GGA-PBEsol predicts that ZnPdCuSn (space group I-4m2) has an intrinsic resistivity at 300 K of 11.5 uOhm cm. GGA-PBEsol predicts that TiTaCu (space group P4/nmm, no. 129) has an intrinsic resistivity at 300 K of 23.1 uOhm cm. GGA-PBEsol predicts that BaPdGa (space group P$\bar{6}$m2, no. 187) has an intrinsic resistivity at 300 K of 36.5 uOhm cm. r2SCAN meta-GGA predicts that Ti$_{2}$GeSi (space group Amm2, no. 38) has an intrinsic resistivity at 300 K of 23.4 uOhm cm.